Computed values

When Sb_5 on hydroxylated monoclinic HfO2(-111) (2.3 terminal, 2.3 bridging OH per nm²) (unreacted on the surface) is calculated with r2SCAN+rVV10 (remark: this method missed its lab check), the energy of the heaped or upright form relative to the flat-lying form is -1.58 eV.

We ran r2SCAN on HSE06 geometries on the silicon–oxygen complex (Si_B–O_N) in h-BN (at the measured lattice, charge -1, spin 1/2, about C1 symmetry, nucleus: B with 3 N at 1.43 to 1.46 Å, 2.98 Å from the atom with the most spin) (remark: this charge is never the stable one; in a test radical the isotropic part was over 25% off the all-electron value) and found that its ¹¹B Fermi contact term A_iso is 2.07 MHz and its A_dip(¹¹B) (A∥ = A_iso + 2A_dip) is 2.12 MHz.

We ran r2SCAN+rVV10 on the etch step (*Ge)GeF3 + H2O(g) → *GeH + GeF3(OH)(g) (H2O breaking the last Ge-Ge back bond; once the site has reacted with 2 F2) on F/Ge(111) at a coverage of one F on every top-layer Ge atom (in-plane cell area of 1.25 nm²) (remark: this method missed its lab check on barriers; a higher saddle may lie on the way; an adsorbed atom starts beneath the surface; other bonds change too) and found that its ΔE‡ relative to the adsorbed reactants is 0.95 eV, its transition-state energy relative to the separated reactants is 0.09 eV and its overall reaction barrier, taken as the greatest climb from any state to a later one on the energy profile including desorption is 1.02 eV.

We ran ωB97M-V with measured sublimation enthalpies on the reaction CoH(PF3)4(g) + 1/4 HCHO(g) → Co(s) + 4 PF3(g) + 1/4 CH4(g) + 1/4 H2O(g) (remark: this method missed its lab check) and found that its heat of reaction at 298 K (ΔH) is 0.23 eV.

We ran r2SCAN+rVV10 on rescaled r2SCAN geometries on P migration by the interstitial mechanism in IrSi in Pnma (at rest P takes a site of Si and pushes that atom out) (remark: not checked against measurements; the lowest interstitial has a host atom off its site, which may take a high barrier to reach; in the undisturbed crystal it would dissolve less, bind to vacancies more strongly and perhaps move faster; one hop wasn't confirmed by a DFT saddle, so a barrier may be higher) and found that its E_m along [010] (no ZPE) is 1.34 eV and its activation energy for migration parallel to [010] including r2SCAN zero-point energy is 1.32 eV.

When an individual Ga atom on the (0001) surface of Ti is calculated with GGA-PBEsol (remark: the same calculation in r2SCAN+rVV10 missed its lab check on metal adatoms; the program warned about an electronic state), the adsorption energy relative to the free atom (negative = bound) is -3.661 eV.

When Si-doped AlSb (F-43m, 5.4×10²⁰ cm⁻³, 3.12% of Sb sites substituted) (regular array of uncharged dopant atoms, r2SCAN+rVV10-optimized cell of the undoped host, spin-orbit effects omitted) is calculated with r2SCAN meta-GGA (remark: not checked against measurements), the relative band velocity at E_F (doped/undoped, with the dopant-array band-folding correction) is 0.99, the fraction of spectral weight remaining in the unfolded band at the Fermi surface (FS) is 99 %, the site-projected band weight on Si (Fermi surface) is 2.4 % and the replaced-atom character of the undoped band at the Fermi surface is 2.7 %.

When the gas-phase dissociation VCl3(NHtBu) → VCl3 + NHtBu is calculated with ωB97M-V//ωB97X-D3(BJ) (remark: not checked against measurements), the bond dissociation energy at 0 K is 2.76 eV.

We ran HISS on a substitutional osmium impurity at the aluminum site in AlN (total magnetization (μB): 2 for q = -1, 3 for q = -2) (remark: such values missed their lab check) and found that its effective vibrational energy ħΩ of the charge -1 state along the -1/-2 configuration coordinate is 13 meV, its reorganization energy in charge state -2, from the optimized geometry of charge state -1 is 1.40 eV, its Huang–Rhys factor in charge state -2, starting from the geometry of charge state -1 is 79 and its effective vibrational energy ħΩ of the charge -2 state along the -1/-2 configuration coordinate is 16 meV.

We ran DD-r2SCAN on the carbon–carbon complex (C_Si–C_N) in beta-Si3N4 in P6_3/m, hexagonal (most stable configuration of each charge state) (remark: not checked against measurements) and found that its min eig(P_ij), elastic dipole tensor, q = -1, E_F − E_VBM = 0 (positive for expansion) is -11.6 eV, its elastic dipole P_mid (intermediate eigenvalue, positive for outward expansion of the crystal), charge -1, E_F = VBM is -3.4 eV and its largest principal value of the elastic dipole tensor in charge state -1 with the Fermi level at the VBM (positive for lattice expansion) is 6.9 eV.

When the reactant complex of the gas-phase oxidative addition RhCl3 + HF → RhHCl3F (singlet) is calculated with ωB97X-D3(BJ), the Hirshfeld fragment charge (first reactant) is -0.09 e.

When one impact of a neutral 15 eV Ar atom on clean (100) surface of Si0.5Ge0.5 with a p(2×2) arrangement of buckled dimers (0° incidence, targeted 0.1 Å from the center of the widest gap between the uppermost atoms, passing 0.51 Å from Ge at −2.9 Å and 1.52 Å from Ge at −4.3 Å relative to the top, 0 K slab) is calculated with r2SCAN molecular dynamics (remark: one trajectory, not a mean), the maximum depth d_max of Ar below the topmost host atom (negative above it) is 1.42 angstrom, the minimum projectile–Ge distance along the trajectory is 1.90 angstrom, the minimum projectile–Si distance along the trajectory is 2.50 angstrom, the energy of the most energetic Si recoil in the target is 0.90 eV and the energy of the most energetic Ge recoil in the target is 2.75 eV.

When CeO2 in Fm-3m, cubic (fluorite phase, (001)[110] shear deformation with the remaining strain components free to relax) is calculated with r2SCAN meta-GGA (remark: past the first instability in r2SCAN), the minimum eigenvalue of the acoustic tensor at 21% shear strain is 26.6 GPa.

We ran RPBE + transition-state theory with a kT/h prefactor on a near-interface Si dangling bond backed by three Si, Al2O3 on Si(001) (0.5 Å into the Si from interface 2, the lower (001) face of Si against Al2O3, total charge 0, reaction: Si-H + H2O → Si-OH + H2) (remark: one path at one site in one model; not checked against measurements) and found that its zero-point-corrected log10 of the reverse reaction rate in s⁻¹ at 125 °C is -12.3 and its zero-point-corrected log10 of the reverse reaction rate in s⁻¹ at 400 °C is -1.8.

When aqueous Zr–N bond scission via acid hydrolysis with H3O⁺ in a ZrF3-NH2 cluster representing the oxidized surface of zirconium nitride (microsolvated by 3 additional H2O, c(etchant) = 1 mol/L, bond hydrolysis) is calculated with r2SCAN-D4/SMD//B3LYP-D4 (remark: this method missed its lab check; the metal has fewer neighbors than in many solids, so may react far more easily than its film; the metal may hold too few waters; ωB97M-V's barriers on metals are below measured ones), the effective activation Gibbs energy at 25 °C (maximum rise above the lowest preceding minimum, reactants included) is 46.0 kJ mol⁻¹ and the log10 of the per-bond transition state theory rate in s⁻¹ at 25 °C in 1 M etchant is 4.7.

When the protonolysis reaction Ta(NH2)Cl4(g) + NH3(g) → Ta(NH2)2Cl3(g) + HCl(g) is calculated with transition-state theory with Eckart tunneling on ωB97M-V//ωB97X-D3(BJ) (remark: this method missed its lab check on rates), the decadic logarithm of the fraction of reactive collisions in the infinite-pressure limit at 100 °C is -10.5, the decadic logarithm of the fraction of reactive collisions in the infinite-pressure limit at 200 °C is -9.2, the decadic logarithm of the fraction of reactive collisions in the infinite-pressure limit at 300 °C is -8.3 and the decadic logarithm of the fraction of reactive collisions in the infinite-pressure limit at 400 °C is -7.6.